When the reaction O-Si(OEt)3* → O-Si(OH)(OEt)2* + CH2=CH2 (alkene elimination; following O-H* + Si(OEt)4 → O-Si(OEt)3* + EtOH; the grafted Si is bonded to one O of the surface) on α-cristobalite SiO2(101) with 4.9 single silanols per nm² (1.63 nm² cell) is calculated with transition-state theory on rev-vdW-DF2//r2SCAN+rVV10 (remark: not checked against measurements), the log10 of the rate constant of crossing the barrier in s⁻¹ (100 °C) is -11.2, the log10 of the rate constant of crossing the barrier in s⁻¹ (200 °C) is -6.1, the log10 of the rate constant of crossing the barrier in s⁻¹ (300 °C) is -2.8 and the log10 of the rate constant of crossing the barrier in s⁻¹ (400 °C) is -0.5.